With rev-vdW-DF2, we obtain for Al(CH₃CH(CH₂)CH₃)2 adsorbed on the Al-terminated Al₃Ta(110) surface (remark: some starts fell apart, so it may be short-lived) a nearest surface Ta distance from adsorbate Al of 2.81 angstrom, a minimum Al-Al bond length between adsorbate and surface of 2.83 angstrom, a longest intra-adsorbate Al-C bond length of 2.05 angstrom and a longest intra-adsorbate C-C bond length of 1.54 angstrom.